At the AM05 level, neutral Pt_i in hexagonal platinum bismuth antimonide (Pt2BiSb) (P-6m2) (relative to the pure elements, supercell of 32 atoms) (remark: doubtful: it includes the strain energy of another functional's geometry) shows a formation energy of 0.72 eV.
At the PBEsol level, neutral V_O (2-fold site) in orthorhombic bismuth cobaltate (Pnma) (40-atom host supercell) shows a mean outward displacement of first-shell atoms from the defect site of -0.011 Å and a maximum host-atom displacement Δr_max of 0.155 Å.
According to HSE06, a (010) slab of orthorhombic LaNi2Zn5 intermetallic (Immm) (slab thickness = 10.8 Å) (remark: doubtful: it includes the strain energy of another functional's geometry) has a surface formation energy of 1.15 J m⁻².
According to HSE06, a (10-10) thin film of CoPt intermetallic (thickness ≈ 9 Å) has a total magnetic moment per atom of 1.22 μ_B/atom.